- 4H-silicon carbide, Ga at the C position, polytype 4H, h-type C site, defect charge +1, unpaired electrons: 2, carrier scattering omitted, 1E20 defects/cm3, temperature 300 K, relaxation-time approx.: HSE06 (partly with r2SCAN force constants) + T-matrix and Boltzmann transport (remark: the same calculation in r2SCAN missed its lab check on dopants that give free carriers; the defect's scattering is probably a little low; leaves out scattering by the defect's spin or reorientation; from a small supercell, whose images affect the defect strongly) 50% accumulation frequency of the lattice thermal conductivity 2.2 THz, phonon mean free path at 50% cumulative thermal conductivity 1700 nm
- zinc-blende Ge0.5Si0.5, B at the Ge position, single-mode RTA at T = 300 K, ordered approximant, net defect charge -1 e, 1×10²⁶ defects/m³, e-ph scattering omitted: r2SCAN + T-matrix and Boltzmann transport (remark: this method missed its lab check on dopants that give free carriers; the real, disordered material conducts heat much less well) 50% accumulation frequency of the lattice thermal conductivity 1.7 THz, phonon mean free path at 50% cumulative thermal conductivity 920 nm
- cubic BAs (space group F-43m), Y on B's site, neutral, Y relaxed off the site, like an interstitial beside a vacancy, 1e20 defects/cm³, 300 K, relaxation-time approximation: r2SCAN + T-matrix and Boltzmann transport (remark: this method missed its lab check) 50% accumulation frequency of the lattice thermal conductivity 1.6 THz, phonon mean free path at 50% cumulative thermal conductivity 1100 nm
- diamond (carbon), Pd substitutional, +2 charge state, 1 × 10²⁰ defects per cm³, at 300 K within the relaxation time approximation, excluding scattering by free carriers: r2SCAN + T-matrix and Boltzmann transport (remark: this method missed its lab check on dopants that give free carriers) 50% accumulation frequency of the lattice thermal conductivity 12 THz, phonon mean free path at 50% cumulative thermal conductivity 180 nm
- zinc-blende aluminum phosphide, S at the P position, +1 charge state, 1 × 10²⁰ defects per cm³, at 300 K within the relaxation time approximation, excluding scattering by free carriers: HSE06 (partly with r2SCAN force constants) + T-matrix and Boltzmann transport (remark: the same calculation in r2SCAN missed its lab check on dopants that give free carriers; the defect's scattering is probably a little low) 50% accumulation frequency of the lattice thermal conductivity 3.0 THz, phonon mean free path at 50% cumulative thermal conductivity 210 nm
- wurtzite AlN (space group P63mc), interstitial As, charge -1, no free-carrier scattering, 1e20 defects/cm³, 300 K, relaxation-time approximation: r2SCAN + T-matrix and Boltzmann transport (remark: this method missed its lab check on dopants that give free carriers; the defect's scattering is probably a little low; rough, as an atom is too loosely held to be harmonic) 50% accumulation frequency of the lattice thermal conductivity 7.2 THz, phonon mean free path at 50% cumulative thermal conductivity 29 nm
- wurtzite ZnO (space group P63mc), P on Zn's site, charge +3, no free-carrier scattering, 1e20 defects/cm³, 300 K, relaxation-time approximation: HSE06 (partly with r2SCAN force constants) + T-matrix and Boltzmann transport (remark: the same calculation in r2SCAN missed its lab check on dopants that give free carriers; the defect's scattering is probably a little low) 50% accumulation frequency of the lattice thermal conductivity 1.4 THz, phonon mean free path at 50% cumulative thermal conductivity 240 nm
- boron nitride (BN) (space group F-43m), interstitial Li, +1 charge state, 1 × 10²⁰ defects per cm³, at 300 K within the relaxation time approximation, excluding scattering by free carriers: PBEsol (partly with r2SCAN force constants) + T-matrix and Boltzmann transport (remark: the same calculation in r2SCAN missed its lab check on dopants that give free carriers; the defect's scattering is probably a little low) 50% accumulation frequency of the lattice thermal conductivity 8.8 THz, phonon mean free path at 50% cumulative thermal conductivity 390 nm
- diamond cubic silicon, C substitutional, defect charge q = 0, n_def = 1 × 10^20 cm^-3, T = 300 K, RTA solution: HSE06 (partly with r2SCAN force constants) + T-matrix and Boltzmann transport (remark: the same calculation in r2SCAN missed its lab check) 50% accumulation frequency of the lattice thermal conductivity 1.9 THz, phonon mean free path at 50% cumulative thermal conductivity 1300 nm
- monoclinic hafnium oxide, Sn at the Hf position, -2 charge state, 1 × 10²⁰ defects per cm³, at 300 K within the relaxation time approximation, excluding scattering by free carriers: PBEsol (partly with r2SCAN force constants) + T-matrix and Boltzmann transport (remark: the same calculation in r2SCAN missed its lab check on dopants that give free carriers; the defect's scattering is probably a little low; the host's anharmonic force constants fit less well than usual) 50% accumulation frequency of the lattice thermal conductivity 2.1 THz, phonon mean free path at 50% cumulative thermal conductivity 38 nm
- β-silicon nitride, Na at the Si position, -3 charge state, 1 × 10²⁰ defects per cm³, at 300 K within the relaxation time approximation, excluding scattering by free carriers: PBEsol (partly with r2SCAN force constants) + T-matrix and Boltzmann transport (remark: the same calculation in r2SCAN missed its lab check on dopants that give free carriers; the defect's scattering is probably a little low; this method makes the pure crystal's conductivity far too high) 50% accumulation frequency of the lattice thermal conductivity 2.6 THz, phonon mean free path at 50% cumulative thermal conductivity 210 nm
- alpha-gallium oxide, As at the O position, -1 charge state, 1 × 10²⁰ defects per cm³, at 300 K within the relaxation time approximation, excluding scattering by free carriers: PBEsol (partly with r2SCAN force constants) + T-matrix and Boltzmann transport (remark: the same calculation in r2SCAN missed its lab check on dopants that give free carriers; the defect's scattering is probably a little low) 50% accumulation frequency of the lattice thermal conductivity 2.4 THz, phonon mean free path at 50% cumulative thermal conductivity 40 nm
- rutile tin dioxide, vacancy on O's site, defect charge q = 0, n_def = 1 × 10^20 cm^-3, T = 300 K, RTA solution: HSE06 (partly with r2SCAN force constants) + T-matrix and Boltzmann transport (remark: the same calculation in r2SCAN missed its lab check; a lower structure may have been missed; this charge state may not be the stable one) 50% accumulation frequency of the lattice thermal conductivity 3.2 THz, phonon mean free path at 50% cumulative thermal conductivity 31 nm
- monoclinic zirconia (space group P21/c), C at the Zr position, q = 0, C displaced into an interstitial–vacancy-like geometry, n_def = 1 × 10²⁰ cm⁻³, T = 300 K, BTE-RTA: PBEsol (partly with r2SCAN force constants) + T-matrix and Boltzmann transport (remark: the same calculation in r2SCAN missed its lab check; the host's anharmonic force constants fit less well than usual) 50% accumulation frequency of the lattice thermal conductivity 2.6 THz, phonon mean free path at 50% cumulative thermal conductivity 21 nm
- AlSb (space group F-43m), C on Sb's site, charge -1, no free-carrier scattering, 1e20 defects/cm³, 300 K, relaxation-time approximation: PBEsol (partly with r2SCAN force constants) + T-matrix and Boltzmann transport (remark: the same calculation in r2SCAN missed its lab check on dopants that give free carriers; the defect's scattering is probably a little low) 50% accumulation frequency of the lattice thermal conductivity 0.94 THz, phonon mean free path at 50% cumulative thermal conductivity 710 nm
- α-alumina (space group R-3c), interstitial Si, +4 charge state, 1 × 10²⁰ defects per cm³, at 300 K within the relaxation time approximation, excluding scattering by free carriers: HSE06 (partly with r2SCAN force constants) + T-matrix and Boltzmann transport (remark: the same calculation in r2SCAN missed its lab check on dopants that give free carriers; the defect's scattering is probably a little low) 50% accumulation frequency of the lattice thermal conductivity 3.8 THz, phonon mean free path at 50% cumulative thermal conductivity 69 nm
- zinc-blende gallium phosphide, W at the Ga position, -1 charge state, 1 × 10²⁰ defects per cm³, at 300 K within the relaxation time approximation, excluding scattering by free carriers: r2SCAN + T-matrix and Boltzmann transport (remark: this method missed its lab check on dopants that give free carriers; the defect's scattering is probably a little low) 50% accumulation frequency of the lattice thermal conductivity 1.6 THz, phonon mean free path at 50% cumulative thermal conductivity 400 nm
- indium gallium zinc oxide (ZnInGaO4) (space group R3m), Zr at the In position, single-mode RTA at T = 300 K, ordered approximant, net defect charge +1 e, 1×10²⁶ defects/m³, e-ph scattering omitted: PBEsol (partly with r2SCAN force constants) + T-matrix and Boltzmann transport (remark: the same calculation in r2SCAN missed its lab check on dopants that give free carriers; the defect's scattering is probably a little low; the change in the bonds probably reaches beyond the atoms calculated; the real, disordered material conducts heat much less well) 50% accumulation frequency of the lattice thermal conductivity 1.6 THz, phonon mean free path at 50% cumulative thermal conductivity 210 nm
- zinc-blende gallium arsenide (space group F-43m), interstitial Fe, neutral defect with 2 unpaired electrons, concentration 1 × 10²⁰ cm⁻³, T = 300 K, RTA: PBEsol (partly with r2SCAN force constants) + T-matrix and Boltzmann transport (remark: the same calculation in r2SCAN missed its lab check; leaves out scattering by the defect's spin or reorientation) 50% accumulation frequency of the lattice thermal conductivity 1.3 THz, phonon mean free path at 50% cumulative thermal conductivity 200 nm
- diamond-cubic germanium (space group Fd-3m), interstitial F, -1 charge state, 1 × 10²⁰ defects per cm³, at 300 K within the relaxation time approximation, excluding scattering by free carriers: PBEsol (partly with r2SCAN force constants) + T-matrix and Boltzmann transport (remark: the same calculation in r2SCAN missed its lab check on dopants that give free carriers; the host's gap nearly or wholly closes in this functional) 50% accumulation frequency of the lattice thermal conductivity 1.1 THz, phonon mean free path at 50% cumulative thermal conductivity 690 nm
- wurtzite indium nitride (space group P63mc), H at the N position, +2 charge state, 1 × 10²⁰ defects per cm³, at 300 K within the relaxation time approximation, excluding scattering by free carriers: PBEsol (partly with r2SCAN force constants) + T-matrix and Boltzmann transport (remark: the same calculation in r2SCAN missed its lab check on dopants that give free carriers; the defect's scattering is probably a little low; the host's gap nearly or wholly closes in this functional; rough, as an atom is too loosely held to be harmonic) 50% accumulation frequency of the lattice thermal conductivity 1.8 THz, phonon mean free path at 50% cumulative thermal conductivity 100 nm
- zinc-blende AlAs (space group F-43m), F on As's site, neutral, F relaxed off the site, like an interstitial beside a vacancy, 1e20 defects/cm³, 300 K, relaxation-time approximation: HSE06 (partly with r2SCAN force constants) + T-matrix and Boltzmann transport (remark: the same calculation in r2SCAN missed its lab check) 50% accumulation frequency of the lattice thermal conductivity 1.5 THz, phonon mean free path at 50% cumulative thermal conductivity 370 nm
- periclase (magnesium oxide), Ce at the Mg position, +2 charge state, 1 × 10²⁰ defects per cm³, at 300 K within the relaxation time approximation, excluding scattering by free carriers: PBEsol (partly with r2SCAN force constants) + T-matrix and Boltzmann transport (remark: the same calculation in r2SCAN missed its lab check on dopants that give free carriers; the defect's scattering is probably a little low) 50% accumulation frequency of the lattice thermal conductivity 6.3 THz, phonon mean free path at 50% cumulative thermal conductivity 20 nm
- zinc-blende BP (space group F-43m), N on P's site, neutral, 1e20 defects/cm³, 300 K, relaxation-time approximation: HSE06 (partly with r2SCAN force constants) + T-matrix and Boltzmann transport (remark: the same calculation in r2SCAN missed its lab check) 50% accumulation frequency of the lattice thermal conductivity 4.9 THz, phonon mean free path at 50% cumulative thermal conductivity 750 nm